First-principles data

Task: estimate the r²SCAN result for the cerium titanium tantalum nitride Ce2TiTaN5 (space group Cmc21).
Answer: nearest neighbours (Ti–N) 1.90 Å, nearest neighbours (Ta–N) 2.01 Å and nearest neighbours (Ce–N) 2.31 Å

Task: estimate the r²SCAN result for the nickel copper germanide Ni15Cu4Ge (space group P4/mmm).
Answer: mean Bader charge (Ni) -0.03 e, mean Bader charge (Cu) 0.05 e and mean Bader charge (Ge) 0.21 e

Task: estimate the r²SCAN result for Sc2Fe3Ga4 intermetallic (space group Fmmm).
Answer: states at the Fermi level per eV per atom of its element (Sc 3d) 0.64, states at the Fermi level per eV per atom of its element (Fe 3d) 0.59, states at the Fermi level per eV per atom of its element (Ga 4s) 0.050 and states at the Fermi level per eV per atom of its element (Ga 4p) 0.29

Q: What does r²SCAN give for Sn2AsP (space group Amm2)?
A: The absorption of a small sphere in water (400 to 700 nm) is 7.6 μm²/μm³ and the absorption of a small sphere in water (700 to 1350 nm) is 4.9 μm²/μm³.